| Compound | Space group | Case | measured | Functional | Result |
|---|---|---|---|---|---|
| Y₂ScRh₃Ni₃In₃ | Imm2 | (010) in-plane biaxial strain of +0.5% | - | GGA-PBEsol | density of states within about 0.4 eV of the Fermi energy 0.662 states/eV per atom; strain energy per atom 0.500 meV per atom; average of the two in-plane principal stresses (tension taken as positive) 0.970 GPa |
| cadmoselite (cadmium(II) selenide) | - | (101̄0) in-plane biaxial strain of -2% | unstrained CdSe (hexagonal, P63mc): band gap = 1.74 eV | HSEsol | calculated lowest direct band-gap energy E_dir 1.480 eV; strain energy per atom 5.234 meV per atom; average of the two in-plane principal stresses (tension taken as positive) -1.489 GPa |
| Lu₂AuZn | Pm | - | - | r²SCAN | density of states within about 0.2 eV of the Fermi energy 0.553 states/eV per atom; mean carrier speed at the Fermi energy 3.926 10⁵ m/s; Drude ħω_p (rms average over x, y and z) 3.655 eV; ρ × λ (directional average) 18.16 10⁻¹⁶ Ω m² |
| GaPbIO6 | P312 | +0.5% biaxial strain in the (0001) plane | - | r²SCAN | ε(0) 17.1 |